Simulation summary

compound, case, functional, remark, nuclear quadrupole coupling constant C_Q of ¹⁷O [MHz]
amorphous InGaZnO4, "O atom (bonded to 2 Ga and 1 Zn; 3.37 Å from the defect) at an O vacancy holding one H (charge -1; as H on metal; the missing O was bonded to 1 In and 3 Zn; nearest metals Zn at 1.7 Å, Zn at 1.9 Å, Zn at 2.6 Å, In at 3.1 Å and Ga at 3.3 Å)", HSE06 on r²SCAN geometries, "such values missed their lab check; a learned potential made the glass; metals trap two of the electrons, and in HSE06 such forms are almost never as stable as charge +1", 5.02